BaSrCa4P2Sb2 (space group I4mm) was studied in WC (remark: doubtful: it includes the strain energy of another functional's geometry), where its formation energy equals -1.03 eV/atom.